Calculated properties

optB88-vdW//rev-vdW-DF2 predicts that *CCH2CHC + *O → *CCHCHC + *OH on Rh(211) (remark: the same calculation in rev-vdW-DF2 missed its lab check) has an activation barrier from the separately adsorbed reactants of 0.92 eV. optB88-vdW//rev-vdW-DF2 predicts that *CH2CCHCCH + *O → *CHCCHCCH + *OH on Mo(110) (remark: the same calculation in rev-vdW-DF2 missed its lab check) has an activation barrier from the separately adsorbed reactants of 1.39 eV. rev-vdW-DF2 gives *WO2Cl2 + *Si → *WO2Cl + *SiCl on W(110) (remark: this method missed its lab check; a pose with a barely broken bond is lower) an activation barrier from the separately adsorbed reactants of 0.58 eV. optB88-vdW//rev-vdW-DF2 gives the reaction Ru(C6H6)(chd)* + O* → Ru(chd)* + cyclo[CH(O)CHCHCHCHCH]* on Ru(0001) (chd: 1,3-cyclohexadiene) (remark: the same calculation in rev-vdW-DF2 missed its lab check; the path may rise further; only an estimate, as no saddle converged) an activation barrier from the separately adsorbed reactants of 1.21 eV. rev-vdW-DF2 gives the reaction Ir(acac)(CO)2* + O* → Ir(CH3C(O)CC(CH3)O)(CO)2* + OH* on Ir(111) precovered with 7.4 O per nm² (1.61 nm² cell, acac: acetylacetonate) (remark: this method missed its lab check on clean surfaces' barriers) an activation barrier from the separately adsorbed reactants of 1.68 eV. rev-vdW-DF2 gives chlorine transfer from adsorbed bis(cyclopentadienyl)scandium chloride to adsorbed AlH2 giving surface-bound ScCp2 and AlH2Cl on Al3Sc(111) terminated by aluminum and scandium (remark: this method missed its lab check) an activation barrier from the separately adsorbed reactants of 0.60 eV. RPBE//rev-vdW-DF2 predicts that the reaction MoCl2* + H* → MoCl* + HCl* on Si-terminated tetragonal MoSi2(112) has an activation barrier from the separately adsorbed reactants of 1.67 eV. RPBE//rev-vdW-DF2 gives the surface reaction Ti(CH3)Cl3* + AlCl2* → Ti(CH3)Cl2* + AlCl3* on the Al-terminated γ-TiAl(110) surface an activation barrier from the separately adsorbed reactants of 0.48 eV.